DFT results

With r2SCAN+rVV10, we obtain for CaSb$_4$O$_4$(SO$_4$)$_2$(OH)$_2$·2H$_2$O [C2/c] a hole mass (along c) of 1.7 m_e and a hole mass (along b) of 11 m_e. Calculations on Y$_2$NBr$_3$ [C2/m] with r2SCAN+rVV10 yield a field gradient Vzz (N) of 1.89 ×10²¹ V/m², a field gradient's asymmetry (N) of 0.26, a quadrupole coupling size (N) of 0.932 MHz and a highest NQR line (N) of 0.760 MHz. Calculations on CdIn$_2$CrCl$_6$ [I4/m] with r2SCAN+U+rVV10 yield a magnetisation of 0.18 T. Calculations on Tl$_5$Hg$_2$I$_4$Br$_5$ [I4/mcm] with r2SCAN+rVV10 yield an energy of formation of -0.7 eV/atom. With r2SCAN+U, we obtain for Cs2CaU2O7 [I4/mmm] a sizes of spin moments (with spin-orbit coupling, U) of 0.80 μB. Calculations on V$_4$CAs$_2$ [Pbam] with r²SCAN yield a calculated band gap of 0.0 eV. Calculations on Y6C2NSe3 [C2/m] with r²SCAN yield a bulk modulus of 108 GPa. Calculations on CsDyS$_2$ [P6$_3$/mmc] with r2SCAN+rVV10 yield an electron density of states mass of 1.2 m_e, an effective density of conduction states at 300 K of 3.1e+19 per cm³, a distance to the next conduction band of 0.34 eV, a hole mass of 1.2 m_e, a hole density of states mass of 3.7 m_e and an effective density of valence states at 300 K of 1.8e+20 per cm³. Calculations on K$_6$Be$_8$O$_{11}$ [P-1] with r²SCAN yield a distance to the next valence band of 0.01 eV. Calculations on Sc$_3$CoIr$_2$ [P-3m1] with r²SCAN yield an electrons per atom (filled shells, Sc 3d) of 1.9, a band centre from the Fermi level (filled shells, Sc 3d) of -2.45 eV, an electrons per atom (filled shells, Co 3d) of 7.9, a band centre from the Fermi level (filled shells, Co 3d) of -1.80 eV, an electrons per atom (filled shells, Ir 5d) of 8.1 and a band centre from the Fermi level (filled shells, Ir 5d) of -2.90 eV. With r2SCAN+rVV10, we obtain for Cs2Cu2NpSe4 [C2/m] a distance to the next valence band of its spin of 0.03 eV. Calculations on MAX-phase Ta$_2$GaC with r²SCAN yield an elastic constant (C11) of 351 GPa, an elastic constant (C12) of 117 GPa, an elastic constant (C13) of 159 GPa, an elastic constant (C33) of 330 GPa and an elastic constant (C44) of 155 GPa. With HSE, we obtain for CsRb$_2$InP$_2$ [Ibam] a calculated least direct gap of 1.30 eV and a calculated band gap with spin-orbit coupling of 1.30 eV. Calculations on Ba$_2$IrPdGa$_6$ [R-3m] with r²SCAN yield a bulk modulus of 77 GPa. With r2SCAN+rVV10, we obtain for LaZnBi2 [P4/nmm] a calculated band gap of 0.0 eV. With r2SCAN+rVV10, we obtain for Rb$_3$Y$_3$NbS$_8$ [R-3m] an electron mass (in the ab plane) of 1.7 m_e and an electron mass (along c) of 6.9 m_e.